First-principles data

r2SCAN-D4/SMD//B3LYP-D4 predicts that Nb–N bond scission by H3PO4(aq) in the NbO(OH)2-NHNbO(OH)2 cluster model of an oxidized Nb nitride surface (3 additional explicit waters, etchant concentration 1 mol/L, via initial coordination of the entering group to the metal) (remark: this method missed its lab check; includes the metal's uptake of water; the metal may hold too few waters; forms with a further bridge, which can be much lower, were left out) has a ΔG<sub>RC</sub> relative to isolated reactants (T = 25 °C) of -43.0 kJ/mol, a G<sub>rel</sub> of the 1st TS (forming Nb–O bond, 25 °C, zero at separated reactants) of -26.1 kJ/mol, a free energy of intermediate 1 (bond not yet cleaved, new ligand other than water bound to the metal) at 25 °C with respect to the separated reactants of -40.9 kJ/mol, a G<sub>rel</sub> of the 2nd TS (H transfer, 25 °C, reference: reactants at infinite separation) of -43.6 kJ/mol, a free energy of intermediate 2, with the bond unbroken and a new non-aqua ligand on the metal centre, relative to the isolated reactants at 25 °C of -90.7 kJ/mol and a TS3 free energy referenced to the free reactants (Nb-O bond making, 25 °C) of -68.1 kJ/mol.
LAK on r2SCAN geometries predicts that an O atom (bonded to 4 In; 2.57 Å from the defect) at an O vacancy (charge 0; the missing O was bonded to 4 In; nearest metals In at 1.9 Å, In at 2.0 Å, In at 2.6 Å, In at 2.6 Å and In at 3.6 Å) in amorphous indium gallium zinc oxide with an atomic ratio of In:Ga:Zn = 3:1:1 (remark: such values missed their lab check; a learned potential made the glass) has a ¹⁷O quadrupole coupling C_Q (eQV_zz/h) of -1.34 MHz.